Calculated properties

## orthorhombic ReP4 (No. 61)
r²SCAN results
splitting of the top two valence bands: 0.15 eV

## rhombohedral Bi4Po3S3 (No. 160)
r2SCAN+rVV10 results
splitting of the top two valence bands: 0.15 eV

## PbY2I2 (P-3m1)
r2SCAN+rVV10 results
splitting of the top two valence bands: 0.00 eV

## trigonal AgPtAuF6 (No. 163)
r²SCAN results
splitting of the top two valence bands: 0.00 eV

## CsZrPS5 (P-1)
r2SCAN+rVV10 results
splitting of the top two valence bands: 0.04 eV

## RbAg2InBr6 (R3)
r2SCAN+rVV10 results
splitting of the top two valence bands: 0.00 eV

## rhombohedral Ac2SeF4 (No. 166)
r²SCAN results
splitting of the top two valence bands: 0.00 eV

## orthorhombic SrLaAgTe3 (No. 63)
r2SCAN+rVV10 results
splitting of the top two valence bands: 0.00 eV